{"formula": "TiS", "sg": "P63/mmc", "case": "-2.4% biaxial strain in the (10-10) plane", "xc": "MACE-MPA-0 (machine-learned potential)", "remark": "without LO-TO splitting", "top optical phonon [cm-1]": 364}